crystal & symmetry & method & result \\
\hline
Ca1 Cu1 O3 Sr1 & C2/m, #12 & DFT (r2SCAN) & energy separation to the next valence band of the same spin 0.03 eV \\
Mn2 O6 Pb1 & P$\bar{3}$1m, #162 & r2SCAN+U & energy separation to the next valence band of the same spin 0.02 eV \\
Mn1 O8 W2 Y1 & P$\bar{1}$, #2 & r2SCAN+U & energy separation to the next valence band of the same spin 0.49 eV \\
PdRuF6 & R-3 & DFT (r2SCAN) & energy separation to the next valence band of the same spin 0.67 eV \\
FrSeF6 & R-3m & DFT (r2SCAN) & energy separation to the next valence band of the same spin 2.95 eV \\
F6 Ni2 Pb1 & P$\bar{3}$1m, #162 & r2SCAN+U & energy separation to the next valence band of the same spin 0.32 eV \\
La5 Mg1 O16 Re3 & P$\bar{1}$, #2 & DFT (r2SCAN) & energy separation to the next valence band of the same spin 0.23 eV \\
Ni2 O3 Sb1 & P$\bar{1}$, #2 & r2SCAN+U & energy separation to the next valence band of the same spin 0.00 eV \\
MnP2O7 & P21 & r2SCAN+U & energy separation to the next valence band of the same spin 0.00 eV \\
Bi1 Cs1 Cu1 F6 & P1, #1 & DFT (r2SCAN) & energy separation to the next valence band of the same spin 0.49 eV; energy spacing ΔE between the α- and β-spin valence-band tops 0.51 eV \\
Rb3Ce2PuTe6 & C2/m & r2SCAN+rVV10 & energy separation to the next valence band of the same spin 0.00 eV; energy spacing ΔE between the α- and β-spin valence-band tops 0.37 eV \\
Rb2HgNpBr6 & R-3 & r2SCAN+rVV10 & energy separation to the next valence band of the same spin 0.06 eV \\
Ra2Mn(OH)6 & P21/c & r2SCAN+U & energy separation to the next valence band of the same spin 0.58 eV \\
Ce1 Rb3 S6 Tb2 & C2/m, #12 & r2SCAN+rVV10 & energy separation to the next valence band of the same spin 1.98 eV; energy spacing ΔE between the α- and β-spin valence-band tops 1.95 eV \\
LiMn(AsO4)(CO3) & P21 & r2SCAN+U & energy separation to the next valence band of the same spin 0.02 eV \\
KFe2Se3 & Cmcm & DFT (r2SCAN) & energy separation to the next valence band of the same spin 0.00 eV \\
C$_{4}$H$_{4}$MnN$_{8}$O$_{2}$ & P2$_{1}$/c, #14 & r2SCAN+rVV10 & energy separation to the next valence band of the same spin 0.00 eV \\
Ce2 Pu1 S6 & Immm, #71 & DFT (r2SCAN) & energy separation to the next valence band of the same spin 0.17 eV \\
RbRuF5 & C2/c & DFT (r2SCAN) & energy separation to the next valence band of the same spin 0.71 eV \\
Co1 Rb2 S4 Ti1 & Fddd, #70 & r2SCAN+rVV10 & energy separation to the next valence band of the same spin 0.00 eV \\
Ba1 Fe1 K1 Na2 O18 Si4 Ti3 & P1, #1 & r2SCAN+U & energy separation to the next valence band of the same spin 0.21 eV \\
Bi1 Cr1 F5 & C2/c, #15 & r2SCAN+U & energy separation to the next valence band of the same spin 0.00 eV \\
Br6 Np1 Rb1 Sr1 & P$\bar{3}$1c, #163 & r2SCAN+rVV10 & energy separation to the next valence band of the same spin 0.00 eV; energy spacing ΔE between the α- and β-spin valence-band tops 2.17 eV \\
Fe1 Na4 O6 Zn1 & C2, #5 & r2SCAN+U & energy separation to the next valence band of the same spin 0.10 eV \\